DFT results

An O atom (bonded to 2 Ga and 1 Zn; 2.87 Å from the defect) at an O vacancy (charge 0; the missing O was bonded to 3 In and 1 Ga; nearest metals Ga at 1.4 Å, In at 1.9 Å, In at 2.2 Å, In at 2.6 Å and Ga at 3.4 Å) in am-InGaZnO4 was studied in DFT (r2SCAN) (remark: not checked against measurements; a learned potential made the glass; with the core hole its sign may differ), where its initial-state O 1s binding-energy shift (relative to its element's mean in the defect-free film) equals 0.37 eV and its initial-state O 1s binding-energy shift (relative to the same atom without the defect) equals -0.14 eV.